Task: estimate the PBEsol on r²SCAN geometries result for the recoil ejection of OH from the surface of rearranged form of bare monoclinic HfO2(001), then modified (added HCl: 0.9 per nm²) (kick along the outward normal to the group OH as a whole, which has 2 O-Hf bonds to the surface and whose O lies 0.94 Å below the highest atom, 1.06 nm² cell at 0 K) (remark: not checked against measurements).
Answer: energy cost of removing a neutral OH group with both fragment and surface held rigid 6.58 eV